{"formula": "Cu4Zn5", "sg": "I4/mmm, no. 139", "xc": "r2SCAN meta-GGA", "partial DOS of Cu 3d states at E_F per eV and Cu atom": 0.069, "partial DOS of Zn 3d states at E_F per eV and Zn atom": 0.006}
{"formula": "TaRhB3", "sg": "Cmcm, no. 63", "xc": "r2SCAN meta-GGA", "partial DOS of Ta 5d states at E_F per eV and Ta atom": 0.42, "partial DOS of Rh 4d states at E_F per eV and Rh atom": 0.34, "partial DOS of B 2p states at E_F per eV and B atom": 0.074}
{"formula": "Cu4(PO4)3", "sg": "C2/c", "xc": "r2SCAN meta-GGA", "partial DOS of Cu 3d states at E_F per eV and Cu atom": 0.67, "partial DOS of P 3p states at E_F per eV and P atom": 0.010, "partial DOS of O 2p states at E_F per eV and O atom": 0.14}
{"formula": "YNiBi", "sg": "P63mc, no. 186", "xc": "r2SCAN meta-GGA", "partial DOS of Y 4d states at E_F per eV and Y atom": 0.12, "partial DOS of Ni 3d states at E_F per eV and Ni atom": 0.072, "partial DOS of Bi 6s states at E_F per eV and Bi atom": 0.004, "partial DOS of Bi 6p states at E_F per eV and Bi atom": 0.040}
{"formula": "Cu2Cr3NbS8", "sg": "C2, no. 5", "xc": "r2SCAN meta-GGA", "partial DOS of Cu 3d states at E_F per eV and Cu atom": 0.018, "partial DOS of Cr 3d states at E_F per eV and Cr atom": 0.010, "partial DOS of Nb 4d states at E_F per eV and Nb atom": 0.072, "partial DOS of S 3p states at E_F per eV and S atom": 0.012}
{"formula": "AlSi2Te6", "sg": "C2/c, no. 15", "xc": "r2SCAN+rVV10", "partial DOS of Al 3p states at E_F per eV and Al atom": 0.038, "partial DOS of Si 3p states at E_F per eV and Si atom": 0.016, "partial DOS of Te 5s states at E_F per eV and Te atom": 0.003, "partial DOS of Te 5p states at E_F per eV and Te atom": 0.40}
{"formula": "CePd2Sn4", "sg": "Cmcm, no. 63", "xc": "r2SCAN meta-GGA", "partial DOS of Ce 5d states at E_F per eV and Ce atom": 0.69, "partial DOS of Ce 4f states at E_F per eV and Ce atom": 0.38, "partial DOS of Pd 4d states at E_F per eV and Pd atom": 0.19, "partial DOS of Sn 5s states at E_F per eV and Sn atom": 0.052, "partial DOS of Sn 5p states at E_F per eV and Sn atom": 0.29}
{"formula": "TaRh2Pd", "sg": "P4/mmm", "xc": "r2SCAN meta-GGA", "partial DOS of Ta 5d states at E_F per eV and Ta atom": 0.18, "partial DOS of Rh 4d states at E_F per eV and Rh atom": 1.09, "partial DOS of Pd 4d states at E_F per eV and Pd atom": 0.70}
{"formula": "RbK2Te3", "sg": "Cmcm", "xc": "r2SCAN+rVV10", "partial DOS of Te 5s states at E_F per eV and Te atom": 0.005, "partial DOS of Te 5p states at E_F per eV and Te atom": 0.53}
{"formula": "TiFe6Ga", "sg": "P4/mmm, no. 123", "xc": "r2SCAN meta-GGA", "partial DOS of Ti 3d states at E_F per eV and Ti atom": 0.37, "partial DOS of Fe 3d states at E_F per eV and Fe atom": 0.40, "partial DOS of Ga 4s states at E_F per eV and Ga atom": 0.029, "partial DOS of Ga 4p states at E_F per eV and Ga atom": 0.26}
{"formula": "SrCa3Cu2", "sg": "C2/m", "xc": "r2SCAN meta-GGA", "partial DOS of Sr 4d states at E_F per eV and Sr atom": 0.86, "partial DOS of Ca 3d states at E_F per eV and Ca atom": 0.57, "partial DOS of Cu 3d states at E_F per eV and Cu atom": 0.056}
{"formula": "Cs2Pt3O8", "sg": "C2/m, no. 12", "xc": "r2SCAN meta-GGA", "partial DOS of Pt 5d states at E_F per eV and Pt atom": 0.14, "partial DOS of O 2p states at E_F per eV and O atom": 0.10}